Calculated properties

reaction cyclo[C(CH2CH3)CH2CHCHCHCH]* → PhEt* + H* on Ru(10-15), PhEt: ethylbenzene | r2SCAN+rVV10//rev-vdW-DF2 (remark: the same calculation in rev-vdW-DF2 missed its lab check) | reaction barrier measured from the adsorbed reactant 0.52 eV